RPBE ΔSCF on r²SCAN+rVV10 geometries gives a surface Ru atom (bonded to 6 Al and 4 Ru, and to W and Cl of the adsorbate; 0.2 Å above the adsorbate-free surface's top heavy atom; one of 2 alike) beside reacted WCl6 (split into Cl4W (on Al and Ru) and 2 × Cl (on Al and Ru)) on bare RuAl(110) surface (coverage 1.00 × 10¹⁴ cm⁻²) (remark: its lab check passed, but had no case like this; other products may be lower) a core-level Ru 3d5/2 binding-energy shift (relative to the substrate's own line) of 0.78 eV.